Simulation summary

r²SCAN run on orthorhombic BiRhO3(041) surface (Cmcm, #63) (remark: may be polar) finished: E_surf = 1.12 J/m²
r2SCAN+rVV10 run on monoclinic CaAc2ZrTe6(11-1) surface (P21/c, #14) finished: E_surf = 0.63 J/m²
r2SCAN+rVV10 run on monoclinic Ba2PdH4(110) surface (P21/c, #14) finished: E_surf = 0.62 J/m²
r²SCAN run on orthorhombic W3TeS5(100) surface (Pnma, #62) finished: E_surf = 0.03 J/m²
r²SCAN run on hexagonal Sc2InN(10-11) surface (P63/mmc, #194) finished: E_surf = 1.36 J/m²
r2SCAN+rVV10 run on CsPt2Te3 (R-3m), (0001) surface finished: E_surf = 0.18 J/m²
r²SCAN run on monoclinic LiMgZnAlS4(011) surface (Pc, #7) finished: E_surf = 0.48 J/m²
r2SCAN+rVV10 run on Sc5HfN5 (C2/m), (20-1) surface finished: E_surf = 1.70 J/m²